Relaxed structures from a DFT study of these cases:
- N on O's site with added H near the interface of amorphous HfO2 on amorphous In2O3
- N on O's site near the interface of amorphous HfO2 on amorphous In2O3

They can include metastable forms and reference structures, such as a clean host or a free molecule. Learned potentials proposed many of the starting structures, and made any amorphous part.

A periodic cell (HHf40In52NO157, charge +3, net moment 1 μB), relaxed in r2SCAN:
251
Lattice="11 0 0 0 11 0 0 0 26.2338" pbc="T T T"
Hf 5.273 5.431 0.13
O 10.998 4.428 0.185
O 9.503 7.152 0.317
Hf 7.748 8.163 0.265
O 5.794 9.47 0.267
O 1.065 0.766 0.547
In 9.773 0.175 0.596
O 3.7 6.5 0.636
O 7.673 0.865 0.709
In 1.616 5.641 0.819
O 2.719 3.637 0.975
O 2.685 9.583 1.173
In 0.696 2.797 1.332
In 5.726 0.365 1.41
In 4.338 8.337 1.431
O 3.764 1.226 1.59
O 8.704 9.479 1.631
O 9.88 1.873 1.877
In 7.954 2.848 1.946
O 5.552 4.784 1.977
O 6.65 7.602 1.965
In 10.666 8.438 1.952
O 1.187 7.088 2.379
In 2.129 0.131 2.486
O 6.074 2.139 2.565
In 4.188 3.141 2.602
O 0.774 4.503 2.669
O 8.295 4.706 3.073
O 0.267 10.135 3.207
O 1.272 1.867 3.319
In 6.594 6.027 3.337
O 5.726 10.274 3.309
In 7.537 9.109 3.372
O 4.201 7.707 3.457
In 10.226 5.524 3.6
O 9.55 7.587 3.615
In 10.227 1.352 3.969
O 8.232 1.97 3.969
In 2.459 6.588 3.96
O 3.375 4.606 4.073
In 1.485 3.604 4.509
In 6.389 1.002 4.556
O 4.288 2.113 4.552
O 2.749 10.621 4.596
O 6.915 7.624 4.824
O 10.332 3.404 4.921
In 4.391 9.222 4.936
O 8.159 10.429 4.861
O 0.887 5.67 5.126
In 8.175 3.738 5.165
O 6.338 5.078 5.209
In 0.925 9.677 5.181
O 2.389 8.09 5.522
In 4.736 3.84 5.68
O 9.095 5.64 5.667
In 8.996 7.699 5.651
O 10.773 0.491 5.819
O 6.65 2.561 6.029
In 3.306 1.049 6.132
O 5.196 10.876 6.152
O 1.869 2.736 6.417
O 10.619 8.833 6.608
In 6.07 6.648 6.652
In 9.032 10.537 6.747
In 10.748 4.92 6.774
O 4.197 5.477 6.982
O 4.783 8.312 6.95
O 7.926 8.638 7.217
In 2.902 7.091 7.281
O 4.26 2.595 7.426
In 0.393 1.644 7.565
O 2.045 0.025 7.717
O 10.074 3.229 7.784
O 7.59 0.451 8.017
In 6.194 1.998 8.006
O 1.513 5.418 7.961
In 5.954 9.847 7.999
In 2.874 3.864 8.337
O 9.653 5.945 8.421
O 10.202 0.032 8.556
O 7.056 3.701 8.727
O 6.551 6.63 8.687
In 0.605 9.504 8.659
O 1.988 7.947 8.926
In 8.416 7.596 8.995
O 5.039 0.515 9.129
O 1.617 2.334 9.311
In 9.01 4.073 9.413
In 2.893 0.613 9.628
In 0.558 6.352 9.61
O 7.234 9.435 9.724
O 10.346 8.161 9.844
O 3.975 4.595 9.93
In 5.979 5.015 9.915
In 8.58 0.255 9.996
O 4.423 9.235 10.321
O 9.446 2.192 10.493
O 1.489 10.172 10.598
O 10.631 4.84 10.69
In 0.421 2.855 11.026
In 6.074 8.193 11.063
In 2.672 8.45 11.086
O 7.956 7.236 11.162
In 5.346 0.073 11.3
O 7.626 4.408 11.263
O 1.775 6.598 11.443
O 3.644 1.157 11.488
O 7.205 0.991 11.587
O 5.429 6.286 11.622
In 9.663 8.174 11.842
O 9.444 10.292 11.776
In 3.561 5.282 11.934
O 1.951 3.978 11.987
In 8.285 2.714 12.325
O 0.961 1.55 12.599
O 6.143 9.593 12.645
In 0.506 10.554 12.574
In 0.297 5.29 12.824
In 7.592 5.824 12.778
O 10.185 3.517 12.957
O 4.583 3.664 13.045
In 2.951 2.351 13.09
O 0.116 8.615 13.225
N 3.242 8.716 13.247
O 9.511 6.572 13.298
In 7.884 10.61 13.28
O 2.616 9.896 13.38
O 8.98 1.413 13.885
O 7.196 3.511 14.155
O 3.801 5.931 14.158
Hf 10.957 2.278 14.493
O 1.454 3.633 14.479
O 6.459 6.108 14.469
O 0.336 0.219 14.689
O 3.673 1.122 14.691
O 0.723 6.269 14.666
O 8.669 9.073 14.664
Hf 5.325 4.248 14.785
H 1.728 8.182 14.833
Hf 4.464 7.846 14.923
Hf 10.342 7.854 14.998
O 6.883 0.311 15.106
In 2.187 10.753 15.392
Hf 2.28 5.245 15.487
Hf 7.902 2.161 15.59
O 1.266 8.618 15.568
O 9.692 3.378 15.713
O 6.18 8.346 15.777
O 3.593 3.737 15.939
O 3.864 9.597 15.954
Hf 4.993 0.568 16.134
O 9.163 6.352 16.144
O 5.887 2.519 16.23
Hf 7.162 6.742 16.436
O 3.29 7.025 16.37
Hf 8.059 9.96 16.449
O 9.114 0.721 16.52
O 0.943 1.9 16.509
O 5.699 5.299 16.67
O 10.09 9.298 16.877
Hf 9.371 4.581 17.27
O 1.606 4.818 17.33
O 6.255 10.584 17.441
Hf 10.919 0.498 17.516
O 7.981 3.132 17.494
Hf 2.254 8.302 17.513
O 3.64 0.991 17.581
Hf 2.521 2.902 17.593
O 1.599 10.245 17.618
O 7.825 8.253 17.706
Hf 6.197 3.919 17.988
O 0.606 7.326 18.102
O 7.633 5.536 18.231
O 4.357 3.285 18.496
O 10.542 4.303 18.797
Hf 9.886 8.479 18.801
O 8.482 10.248 18.784
O 1.43 1.44 18.975
O 9.994 1.466 19.02
Hf 6.549 9.541 19.104
O 3.106 8.906 19.243
Hf 2.924 0.013 19.38
Hf 1.158 5.644 19.374
O 5.789 7.714 19.392
O 3.076 6.209 19.467
O 2.097 3.712 19.573
O 8.991 7.109 19.913
O 4.951 10.579 19.874
Hf 0.207 2.771 20.131
O 6.067 4.371 20.054
O 10.587 9.781 20.12
Hf 7.096 6.287 20.252
Hf 8.861 0.493 20.416
Hf 4.063 3.487 20.472
O 7.158 1.672 20.556
O 0.472 7.261 20.649
Hf 3.997 7.484 20.573
O 3.645 1.529 20.749
O 7.17 10.106 21.02
O 0.289 4.768 21.157
O 1.938 10.57 21.215
O 9.541 2.348 21.317
O 8.406 5.006 21.273
Hf 5.601 0.625 21.533
O 5.45 6.536 21.599
Hf 0.846 8.934 21.74
Hf 7.425 3.357 21.807
O 3.186 4.598 21.878
Hf 9.85 6.416 21.852
O 1.067 2.299 21.956
O 7.77 7.466 22.001
O 5.344 2.72 22.109
O 2.743 7.846 22.101
O 9.316 10.962 22.309
O 9.995 8.403 22.625
O 4.23 10.769 22.707
Hf 2.447 0.915 22.81
Hf 8.017 9.429 22.876
Hf 1.292 4.308 22.99
O 6.463 4.653 23.195
Hf 10.203 1.615 23.254
O 0.478 6.275 23.282
O 6.751 0.187 23.452
O 8.185 2.638 23.465
Hf 4.412 4.276 23.527
Hf 6.598 6.649 23.505
O 6.163 8.682 23.677
O 0.789 0.429 23.804
O 2.95 2.706 23.758
O 10.699 3.501 23.89
O 8.979 6.203 23.913
O 1.148 8.857 23.856
Hf 2.618 7.183 24.123
O 4.654 6.256 24.193
O 2.533 5.12 24.37
Hf 5.02 10.191 24.534
Hf 10.447 7.755 24.724
O 3.122 0.321 24.839
O 8.584 8.942 24.793
O 9.307 0.975 24.967
O 3.519 8.804 24.973
Hf 7.379 1.676 25.069
In 9.37 4.576 25.197
O 4.925 3.721 25.428
O 5.45 1.031 25.528
O 6.801 6.538 25.645
Hf 1.764 10.007 25.571
O 1.236 7.2 25.671
In 3.483 2.135 25.852
O 7.846 3.475 26.105
O 10.876 9.426 26.226

A periodic cell (HHf40In52NO157, charge +4), relaxed in r2SCAN:
251
Lattice="11 0 0 0 11 0 0 0 26.2338" pbc="T T T"
Hf 5.266 5.436 0.13
O 10.996 4.438 0.183
O 9.501 7.161 0.317
Hf 7.744 8.171 0.271
O 5.787 9.48 0.267
O 1.059 0.781 0.542
In 9.769 0.187 0.605
O 3.693 6.512 0.625
O 7.668 0.875 0.716
In 1.609 5.653 0.82
O 2.717 3.653 0.966
O 2.679 9.605 1.163
In 0.694 2.812 1.331
In 5.719 0.378 1.412
In 4.324 8.351 1.42
O 3.76 1.244 1.583
O 8.703 9.49 1.631
O 9.877 1.892 1.876
In 10.664 8.453 1.948
In 7.951 2.865 1.952
O 5.547 4.797 1.977
O 6.654 7.616 1.969
O 1.19 7.109 2.365
In 2.128 0.149 2.481
O 6.072 2.151 2.567
In 4.186 3.152 2.599
O 0.772 4.524 2.671
O 8.288 4.726 3.081
O 0.259 10.159 3.195
O 1.272 1.887 3.316
In 6.579 6.046 3.342
O 5.72 10.289 3.312
O 4.208 7.714 3.446
In 7.531 9.125 3.37
In 10.224 5.542 3.605
O 9.562 7.605 3.621
In 2.459 6.599 3.935
In 10.228 1.374 3.967
O 8.234 1.988 3.972
O 3.379 4.621 4.07
O 4.289 2.125 4.55
In 1.487 3.623 4.508
In 6.389 1.016 4.554
O 2.745 10.637 4.591
O 6.915 7.643 4.827
O 10.333 3.426 4.932
In 4.391 9.236 4.926
O 8.149 10.444 4.861
O 0.899 5.688 5.133
In 8.172 3.761 5.16
O 6.334 5.102 5.22
In 0.915 9.693 5.161
O 2.381 8.109 5.488
In 8.989 7.719 5.648
In 4.738 3.851 5.674
O 9.093 5.66 5.678
O 10.767 0.507 5.817
O 6.65 2.58 6.022
In 3.304 1.063 6.126
O 5.189 10.886 6.162
O 1.873 2.754 6.415
O 10.618 8.856 6.606
In 6.075 6.665 6.667
In 9.019 10.56 6.742
In 10.747 4.927 6.771
O 4.772 8.313 6.938
O 4.197 5.471 7.005
In 2.884 7.078 7.219
O 7.924 8.649 7.226
O 4.262 2.603 7.423
In 0.395 1.668 7.555
O 2.039 0.054 7.725
O 10.084 3.248 7.806
O 7.579 0.461 8.022
In 6.198 2.018 7.993
O 1.511 5.428 7.963
In 5.931 9.853 8.011
In 2.894 3.892 8.329
O 9.658 5.952 8.438
O 10.197 0.058 8.553
In 0.59 9.527 8.615
O 7.061 3.714 8.731
O 6.549 6.655 8.714
O 1.974 7.966 8.85
In 8.431 7.612 8.997
O 5.034 0.556 9.137
O 1.623 2.374 9.315
In 9.009 4.088 9.425
In 2.887 0.666 9.622
In 0.559 6.359 9.605
O 7.249 9.46 9.734
O 10.369 8.175 9.845
In 5.984 5.018 9.923
In 8.585 0.267 9.989
O 3.986 4.574 9.958
O 4.49 9.223 10.213
O 9.447 2.204 10.502
O 1.507 10.174 10.583
O 10.632 4.878 10.727
In 2.718 8.445 10.872
In 0.425 2.887 11.021
In 6.102 8.181 11.041
O 7.984 7.245 11.174
In 5.367 0.083 11.257
O 7.634 4.412 11.279
O 1.848 6.652 11.41
O 3.618 1.077 11.53
O 7.218 0.977 11.608
O 5.45 6.289 11.637
O 9.437 10.271 11.772
In 9.708 8.155 11.85
O 1.942 4.015 12.026
In 3.572 5.293 11.95
In 8.299 2.713 12.334
In 0.479 10.566 12.515
O 0.961 1.556 12.559
O 6.081 9.579 12.642
In 7.591 5.837 12.787
In 0.277 5.273 12.855
O 10.195 3.495 12.979
In 2.943 2.342 13.099
O 4.577 3.655 13.066
N 3.404 8.755 13.134
O 0.167 8.623 13.24
O 9.523 6.579 13.318
In 7.872 10.585 13.271
O 2.674 9.704 13.399
O 8.997 1.383 13.882
O 7.222 3.51 14.163
O 3.786 5.956 14.157
Hf 10.971 2.208 14.491
O 1.458 3.581 14.514
O 6.451 6.109 14.487
O 0.42 0.152 14.598
O 3.629 1.044 14.648
O 0.756 6.279 14.658
O 8.69 9.069 14.658
Hf 5.348 4.227 14.794
Hf 4.537 7.815 14.993
Hf 10.368 7.871 15.01
H 1.758 8.035 15.017
O 6.896 0.289 15.089
Hf 2.283 5.207 15.482
Hf 7.921 2.135 15.586
In 2.168 10.744 15.57
O 9.726 3.325 15.724
O 1.303 8.573 15.679
O 6.242 8.324 15.818
O 3.951 9.608 15.832
O 3.609 3.72 15.947
Hf 4.997 0.541 16.084
O 9.186 6.326 16.138
O 5.893 2.502 16.2
O 3.311 7.017 16.402
O 9.137 0.694 16.514
O 0.961 1.752 16.503
Hf 7.205 6.702 16.47
Hf 8.055 9.94 16.451
O 5.708 5.278 16.682
O 10.091 9.298 16.886
Hf 9.393 4.546 17.257
O 1.547 4.757 17.294
O 6.246 10.566 17.416
O 3.593 0.935 17.509
O 7.982 3.113 17.479
Hf 10.892 0.422 17.595
Hf 2.512 2.874 17.587
Hf 2.241 8.139 17.679
O 7.847 8.23 17.73
O 1.601 10.142 17.711
Hf 6.196 3.886 17.99
O 0.499 7.252 18.101
O 7.647 5.507 18.236
O 4.356 3.205 18.497
O 10.517 4.272 18.815
Hf 9.848 8.456 18.807
O 8.461 10.258 18.778
O 1.432 1.44 18.98
O 9.983 1.462 19.036
Hf 6.525 9.552 19.105
O 2.932 6.409 19.236
O 3.163 8.938 19.31
Hf 2.929 0.007 19.396
Hf 1.083 5.614 19.388
O 5.769 7.721 19.402
O 2.106 3.736 19.562
O 4.973 10.658 19.84
O 8.975 7.096 19.934
O 6.035 4.374 20.034
Hf 0.204 2.752 20.149
O 10.576 9.783 20.093
Hf 7.081 6.282 20.258
Hf 8.839 0.494 20.429
Hf 4.062 3.452 20.476
O 7.153 1.683 20.563
Hf 3.963 7.435 20.565
O 0.456 7.251 20.658
O 3.612 1.52 20.789
O 7.157 10.108 21.021
O 0.27 4.751 21.164
O 1.915 10.57 21.216
O 9.537 2.341 21.327
O 8.388 5.003 21.276
Hf 5.601 0.628 21.549
O 5.435 6.523 21.589
Hf 0.831 8.932 21.74
Hf 7.421 3.357 21.825
O 3.202 4.66 21.818
Hf 9.826 6.416 21.872
O 1.064 2.299 21.959
O 7.754 7.466 22.006
O 5.339 2.724 22.108
O 2.731 7.835 22.086
O 9.312 10.958 22.312
O 9.981 8.405 22.624
O 4.224 10.753 22.7
Hf 2.449 0.915 22.807
Hf 8.006 9.431 22.884
Hf 1.284 4.307 22.991
O 6.455 4.661 23.195
Hf 10.199 1.612 23.266
O 0.459 6.271 23.283
O 6.744 0.196 23.448
O 8.186 2.647 23.477
Hf 4.403 4.302 23.511
Hf 6.594 6.656 23.518
O 2.944 2.731 23.721
O 6.157 8.688 23.681
O 0.788 0.434 23.812
O 1.143 8.861 23.847
O 10.7 3.502 23.894
O 8.962 6.206 23.918
Hf 2.613 7.197 24.126
O 4.649 6.274 24.19
O 2.536 5.132 24.345
Hf 5.016 10.199 24.538
Hf 10.441 7.763 24.729
O 3.122 0.345 24.829
O 8.577 8.946 24.794
O 9.299 0.975 24.971
O 3.509 8.823 24.97
Hf 7.375 1.687 25.083
In 9.367 4.582 25.202
O 4.917 3.735 25.409
O 5.447 1.041 25.528
Hf 1.753 10.033 25.563
O 6.793 6.545 25.65
O 1.231 7.202 25.664
In 3.484 2.155 25.843
O 7.839 3.486 26.11
O 10.873 9.436 26.218

A periodic cell (HHf40In52NO157, charge +4, net moment 2 μB), relaxed in r2SCAN:
251
Lattice="11 0 0 0 11 0 0 0 26.2338" pbc="T T T"
Hf 5.269 5.439 0.128
O 10.989 4.446 0.186
O 9.502 7.166 0.317
Hf 7.743 8.173 0.266
O 5.789 9.48 0.266
O 1.055 0.786 0.543
In 9.769 0.189 0.61
O 3.696 6.514 0.622
O 7.667 0.879 0.721
In 1.61 5.656 0.811
O 2.712 3.657 0.965
O 2.682 9.611 1.159
In 0.691 2.819 1.33
In 5.715 0.379 1.411
In 4.322 8.352 1.418
O 3.757 1.25 1.581
O 8.698 9.49 1.63
O 9.872 1.901 1.877
In 10.657 8.448 1.942
In 7.943 2.866 1.955
O 5.543 4.792 1.975
O 6.653 7.61 1.964
O 1.199 7.121 2.351
In 2.123 0.154 2.474
O 6.067 2.149 2.574
In 4.18 3.153 2.599
O 0.772 4.535 2.672
O 8.275 4.723 3.085
O 0.25 10.163 3.182
O 1.269 1.892 3.313
In 6.564 6.043 3.342
O 5.709 10.283 3.304
O 4.211 7.703 3.442
In 7.519 9.12 3.363
In 10.211 5.534 3.608
O 9.562 7.601 3.622
In 2.453 6.593 3.921
In 10.226 1.384 3.962
O 8.227 1.985 3.98
O 3.377 4.619 4.069
In 1.484 3.627 4.506
In 6.379 1.011 4.554
O 4.277 2.119 4.551
O 2.736 10.633 4.581
O 6.904 7.637 4.826
O 10.325 3.437 4.922
In 4.38 9.229 4.918
O 8.127 10.438 4.859
O 0.895 5.692 5.136
In 0.903 9.691 5.143
In 8.157 3.756 5.167
O 6.319 5.092 5.217
O 2.373 8.109 5.472
In 8.973 7.717 5.645
In 4.729 3.835 5.681
O 9.079 5.659 5.679
O 10.76 0.511 5.808
O 6.634 2.572 6.033
In 3.289 1.054 6.12
O 5.181 10.876 6.148
O 1.865 2.756 6.41
O 10.605 8.86 6.591
In 6.056 6.65 6.662
In 9.011 10.569 6.729
In 10.735 4.926 6.765
O 4.759 8.302 6.938
O 4.177 5.456 7.001
In 2.861 7.064 7.196
O 7.918 8.654 7.226
O 4.244 2.582 7.437
In 0.385 1.674 7.551
O 2.023 0.058 7.712
O 10.06 3.245 7.788
O 7.569 0.453 8.018
In 6.175 1.997 8.008
O 1.497 5.425 7.96
In 5.956 9.842 7.976
In 2.888 3.895 8.333
O 9.64 5.947 8.437
O 10.174 0.068 8.541
In 0.557 9.535 8.584
O 6.545 6.627 8.696
O 7.045 3.686 8.751
O 1.939 7.974 8.811
In 8.403 7.607 9.004
O 5.025 0.491 9.135
O 1.612 2.38 9.306
In 9 4.076 9.422
In 2.887 0.672 9.604
In 0.53 6.354 9.59
O 7.213 9.434 9.73
O 10.354 8.176 9.838
In 5.982 5.012 9.931
In 8.565 0.267 9.99
O 3.979 4.586 9.957
O 4.427 9.214 10.38
O 9.452 2.203 10.497
O 1.471 10.202 10.55
O 10.628 4.875 10.726
In 2.624 8.45 10.82
In 0.429 2.886 11.022
In 6.092 8.188 11.099
O 7.973 7.236 11.18
In 5.343 0.086 11.304
O 7.64 4.416 11.28
O 1.852 6.658 11.389
O 3.633 1.161 11.482
O 7.211 0.996 11.589
O 5.453 6.275 11.652
In 9.691 8.157 11.847
O 9.44 10.275 11.764
O 1.935 4.034 12.039
In 3.578 5.289 11.957
In 8.297 2.714 12.328
In 0.483 10.56 12.509
O 0.971 1.551 12.551
O 6.15 9.611 12.651
In 7.588 5.825 12.805
In 0.265 5.271 12.854
O 10.199 3.486 12.978
In 2.946 2.339 13.102
O 4.59 3.633 13.063
O 2.915 9.706 13.1
O 0.175 8.613 13.214
O 9.523 6.579 13.32
In 7.898 10.596 13.278
N 3.372 8.586 13.357
O 8.997 1.388 13.88
O 7.234 3.543 14.169
O 3.83 5.876 14.21
Hf 10.973 2.199 14.49
O 1.465 3.557 14.52
O 6.447 6.146 14.499
O 0.433 0.141 14.574
O 3.637 1.034 14.651
O 0.761 6.265 14.654
O 8.708 9.065 14.678
Hf 5.331 4.232 14.798
H 1.807 8.138 14.941
Hf 4.549 7.756 15.041
Hf 10.392 7.866 15
O 6.908 0.293 15.101
Hf 2.274 5.19 15.492
Hf 7.921 2.147 15.584
O 1.32 8.599 15.641
In 2.167 10.774 15.584
O 9.741 3.323 15.726
O 6.229 8.324 15.879
O 3.926 9.592 15.863
O 3.606 3.703 15.965
Hf 5.006 0.527 16.088
O 9.209 6.328 16.142
O 5.895 2.499 16.2
O 3.298 6.983 16.424
O 9.15 0.706 16.511
O 0.975 1.72 16.5
Hf 7.229 6.709 16.483
Hf 8.076 9.95 16.463
O 5.714 5.289 16.684
O 10.117 9.323 16.907
Hf 9.408 4.546 17.257
O 1.533 4.737 17.299
O 6.26 10.574 17.427
O 3.603 0.934 17.517
O 7.987 3.121 17.473
Hf 10.887 0.415 17.618
Hf 2.519 2.862 17.595
Hf 2.25 8.164 17.657
O 7.882 8.235 17.739
O 1.61 10.153 17.714
Hf 6.199 3.891 17.987
O 0.521 7.259 18.086
O 7.658 5.51 18.237
O 4.363 3.207 18.501
O 10.516 4.279 18.826
Hf 9.873 8.455 18.817
O 8.474 10.269 18.783
O 1.432 1.437 18.989
O 9.98 1.479 19.043
Hf 6.539 9.553 19.11
O 2.953 6.387 19.256
O 3.163 8.933 19.304
Hf 2.935 0.005 19.4
Hf 1.097 5.617 19.382
O 5.781 7.722 19.399
O 2.111 3.732 19.567
O 4.977 10.646 19.849
O 8.978 7.101 19.939
O 6.043 4.376 20.034
O 10.591 9.8 20.09
Hf 0.208 2.76 20.155
Hf 7.087 6.283 20.257
Hf 8.843 0.503 20.435
Hf 4.068 3.457 20.478
O 7.156 1.688 20.567
O 0.452 7.265 20.637
Hf 3.971 7.439 20.562
O 3.622 1.522 20.787
O 7.166 10.114 21.024
O 0.281 4.761 21.165
O 1.925 10.572 21.221
O 9.54 2.349 21.335
O 8.393 5.007 21.28
Hf 5.604 0.631 21.551
O 5.44 6.524 21.589
Hf 0.839 8.935 21.738
Hf 7.426 3.361 21.829
O 3.205 4.657 21.826
Hf 9.832 6.421 21.868
O 1.068 2.303 21.964
O 7.757 7.472 22.007
O 5.343 2.728 22.111
O 2.732 7.836 22.081
O 9.318 10.964 22.317
O 9.986 8.411 22.62
O 4.228 10.759 22.703
Hf 2.452 0.919 22.81
Hf 8.011 9.435 22.884
Hf 1.29 4.312 22.991
O 6.459 4.664 23.199
Hf 10.203 1.617 23.272
O 0.471 6.283 23.275
O 6.747 0.201 23.45
O 8.19 2.655 23.484
Hf 4.407 4.304 23.513
Hf 6.595 6.661 23.514
O 2.948 2.733 23.726
O 6.16 8.693 23.681
O 0.791 0.439 23.816
O 1.146 8.868 23.844
O 10.705 3.509 23.896
O 8.972 6.211 23.917
Hf 2.615 7.2 24.121
O 4.651 6.277 24.187
O 2.537 5.135 24.352
Hf 5.018 10.201 24.539
Hf 10.443 7.768 24.726
O 3.124 0.348 24.831
O 8.58 8.95 24.793
O 9.301 0.98 24.977
O 3.51 8.825 24.967
Hf 7.376 1.689 25.085
In 9.362 4.583 25.2
O 4.918 3.738 25.412
O 5.448 1.044 25.53
O 6.798 6.546 25.646
Hf 1.753 10.036 25.56
O 1.232 7.208 25.66
In 3.482 2.16 25.843
O 7.836 3.49 26.113
O 10.873 9.441 26.217

A periodic cell (HHf40In52NO157, charge +2), relaxed in r2SCAN:
251
Lattice="11 0 0 0 11 0 0 0 26.2338" pbc="T T T"
Hf 5.281 5.432 0.126
O 10.992 4.425 0.191
O 9.506 7.153 0.317
Hf 7.75 8.162 0.256
O 5.799 9.465 0.265
O 1.068 0.76 0.547
In 9.776 0.169 0.589
O 3.707 6.496 0.64
O 7.677 0.858 0.699
In 1.619 5.636 0.813
O 2.717 3.629 0.974
O 2.694 9.576 1.173
In 0.696 2.792 1.333
In 5.728 0.359 1.404
In 4.347 8.331 1.439
O 3.763 1.219 1.589
O 8.7 9.472 1.633
O 9.88 1.863 1.877
In 7.953 2.835 1.941
O 5.553 4.772 1.973
O 6.646 7.588 1.96
In 10.661 8.424 1.954
O 1.192 7.082 2.378
In 2.127 0.12 2.486
O 6.073 2.128 2.564
In 4.187 3.132 2.602
O 0.778 4.496 2.672
O 8.293 4.687 3.068
O 0.264 10.122 3.209
O 1.272 1.856 3.317
In 6.598 6.008 3.334
O 5.72 10.258 3.298
In 7.531 9.094 3.372
O 4.197 7.693 3.461
In 10.221 5.502 3.605
O 9.542 7.566 3.613
In 10.226 1.34 3.968
O 8.226 1.952 3.968
In 2.453 6.573 3.967
O 3.371 4.59 4.071
In 1.482 3.589 4.515
In 6.382 0.985 4.558
O 4.281 2.1 4.555
O 2.741 10.607 4.595
O 6.912 7.602 4.822
O 10.327 3.389 4.904
In 4.376 9.204 4.942
O 8.137 10.413 4.868
O 0.882 5.653 5.131
In 8.169 3.713 5.174
O 6.337 5.051 5.2
In 0.919 9.661 5.189
O 2.384 8.073 5.527
In 4.729 3.823 5.688
O 9.092 5.615 5.661
In 8.987 7.673 5.658
O 10.763 0.475 5.817
O 6.642 2.538 6.041
In 3.296 1.032 6.139
O 5.189 10.861 6.141
O 1.855 2.708 6.42
In 6.053 6.629 6.643
O 10.598 8.812 6.593
In 9.03 10.512 6.749
In 10.742 4.905 6.785
O 4.187 5.478 6.953
O 4.777 8.301 6.955
O 7.913 8.621 7.222
In 2.888 7.075 7.303
O 4.248 2.58 7.431
In 0.379 1.616 7.577
O 2.033 10.993 7.711
O 10.049 3.202 7.763
O 7.585 0.432 8.019
In 6.173 1.97 8.023
O 1.504 5.38 7.968
In 5.966 9.831 7.98
In 2.845 3.818 8.365
O 9.64 5.934 8.414
O 10.188 0.002 8.559
O 7.045 3.664 8.745
O 6.547 6.59 8.667
In 0.595 9.476 8.698
O 1.955 7.917 8.93
In 8.386 7.575 9.012
O 5.026 0.459 9.126
O 1.596 2.282 9.319
In 9.007 4.054 9.41
In 2.882 0.538 9.639
In 0.554 6.347 9.617
O 7.188 9.408 9.729
O 3.964 4.6 9.912
In 5.974 4.998 9.921
O 10.309 8.142 9.858
In 8.557 0.24 10.005
O 9.438 2.171 10.495
O 4.321 9.248 10.464
O 1.451 10.154 10.618
O 10.633 4.808 10.662
In 0.412 2.829 11.043
In 6.019 8.198 11.099
O 7.912 7.242 11.178
O 7.631 4.408 11.259
In 2.609 8.474 11.344
In 5.299 0.071 11.361
O 3.645 1.234 11.441
O 1.731 6.573 11.467
O 7.179 0.993 11.586
O 5.411 6.27 11.606
O 9.436 10.307 11.783
In 3.551 5.274 11.924
In 9.62 8.186 11.855
O 1.957 3.952 11.954
In 8.277 2.712 12.325
In 0.506 10.556 12.625
O 0.953 1.542 12.657
O 6.146 9.6 12.672
In 0.305 5.298 12.824
In 7.596 5.811 12.791
O 10.185 3.526 12.941
O 4.601 3.663 13.024
In 2.96 2.366 13.086
O 0.098 8.62 13.212
O 9.513 6.568 13.281
O 2.657 9.989 13.275
In 7.88 10.626 13.289
N 3.107 8.57 13.455
O 8.981 1.431 13.89
O 7.197 3.547 14.151
O 3.816 5.891 14.154
O 1.46 3.685 14.449
O 6.428 6.157 14.45
Hf 10.966 2.339 14.514
O 8.689 9.097 14.641
O 3.705 1.174 14.698
O 0.685 6.251 14.701
H 1.862 8.311 14.708
Hf 5.308 4.263 14.777
Hf 4.475 7.849 14.847
O 0.324 0.288 14.852
Hf 10.378 7.872 15.007
O 6.874 0.332 15.105
In 2.244 10.721 15.247
Hf 2.291 5.297 15.495
O 1.304 8.643 15.492
Hf 7.897 2.176 15.594
O 9.665 3.424 15.695
O 6.213 8.403 15.761
O 3.585 3.756 15.933
O 3.882 9.633 15.992
O 9.143 6.377 16.142
Hf 4.993 0.567 16.153
O 5.894 2.544 16.239
O 3.303 7.047 16.348
Hf 7.144 6.777 16.42
Hf 8.055 9.953 16.432
O 9.089 0.729 16.525
O 0.909 2.072 16.541
O 5.71 5.314 16.659
O 10.087 9.268 16.846
Hf 9.364 4.613 17.269
Hf 10.959 0.558 17.417
O 1.66 4.874 17.358
Hf 2.263 8.364 17.429
O 7.996 3.146 17.503
O 6.276 10.616 17.459
O 3.668 1.03 17.608
Hf 2.535 2.936 17.596
O 1.597 10.296 17.596
O 7.823 8.263 17.716
Hf 6.208 3.937 17.98
O 0.642 7.36 18.091
O 7.632 5.552 18.235
O 4.369 3.335 18.498
O 10.562 4.325 18.779
Hf 9.902 8.495 18.79
O 8.5 10.242 18.784
O 1.45 1.46 18.962
O 10.023 1.452 18.997
Hf 6.565 9.544 19.098
O 3.099 8.9 19.203
Hf 2.923 0.021 19.352
Hf 1.19 5.668 19.361
O 5.803 7.715 19.385
O 2.102 3.721 19.582
O 3.123 6.158 19.552
O 9.017 7.111 19.902
O 4.947 10.556 19.883
Hf 0.216 2.78 20.104
O 6.091 4.376 20.064
Hf 7.111 6.295 20.243
O 10.577 9.775 20.153
Hf 8.892 0.489 20.395
Hf 4.07 3.51 20.469
O 7.172 1.668 20.551
O 0.494 7.274 20.647
Hf 4.012 7.517 20.563
O 3.667 1.542 20.732
O 7.179 10.108 21.018
O 0.296 4.782 21.151
O 1.95 10.577 21.205
O 9.554 2.352 21.3
O 8.419 5.013 21.274
Hf 5.605 0.63 21.514
O 5.462 6.555 21.599
Hf 0.853 8.945 21.736
Hf 7.433 3.36 21.791
Hf 9.868 6.42 21.838
O 1.074 2.306 21.945
O 3.189 4.586 21.9
O 7.785 7.473 21.994
O 5.355 2.724 22.108
O 2.76 7.863 22.105
O 9.32 10.971 22.307
O 10.005 8.406 22.63
O 4.242 10.783 22.707
Hf 2.453 0.92 22.798
Hf 8.027 9.435 22.868
Hf 1.299 4.313 22.98
Hf 10.213 1.622 23.238
O 6.471 4.654 23.193
O 0.495 6.282 23.278
O 6.762 0.187 23.457
O 8.193 2.64 23.456
Hf 4.421 4.269 23.53
Hf 6.601 6.652 23.489
O 6.172 8.684 23.675
O 0.795 0.431 23.789
O 2.96 2.698 23.765
O 10.708 3.504 23.886
O 8.995 6.205 23.91
O 1.153 8.858 23.859
Hf 2.623 7.18 24.113
O 4.659 6.252 24.191
O 2.534 5.117 24.377
Hf 5.025 10.191 24.528
Hf 10.453 7.753 24.719
O 3.123 0.313 24.839
O 8.591 8.945 24.792
O 9.321 0.982 24.962
O 3.527 8.799 24.97
Hf 7.389 1.668 25.054
In 9.372 4.571 25.188
O 4.927 3.72 25.435
O 5.453 1.03 25.526
O 6.807 6.537 25.636
Hf 1.773 9.997 25.571
O 1.243 7.2 25.671
In 3.484 2.129 25.851
O 7.85 3.47 26.1
O 10.882 9.422 26.231
